Task: estimate the PBEsol result for Zr₂TiPdSi₄ (Pm).
Answer: formation energy -0.70 eV/atom

Q: What does PET-OMat-S (machine-learned potential) give for PtNiGe₂ (P2₁/c)?
A: The formation energy is -0.37 eV/atom.

Q: What does PET-OMAD-S (machine-learned potential) give for InGa2Al3As3P3 (P1)?
A: The formation energy is -0.38 eV/atom.

Q: What does PBE+D3(BJ) give for Ga₂NAs (Pmn2₁) (remark: doubtful: it includes the strain energy of another functional's geometry)?
A: The formation energy is -0.13 eV/atom.